{"formula": "TaSi2", "sg": "P6_222", "case": "V_Si–H complex, H next to 2 Ta and 2 Si", "xc": "r2SCAN", "net Bader charge of hydrogen [e]": -0.40, "Bader atomic volume of hydrogen [Å3]": 5.2}
{"formula": "excess hydrogen atom in a-Cu60Zr40", "case": "in one cell, at the highest saddle of the easiest endless path, with nearby atoms Cu 1.62, Zr 1.97, Zr 1.98, Zr 2.46 Å away", "xc": "r2SCAN", "remark": "a learned potential made the glass", "Bader effective charge of H [e]": -0.61, "est. partial vol. of H [Å3]": 2.9, "largest shift in a host atom's position (one copper atom) [Å]": 0.69}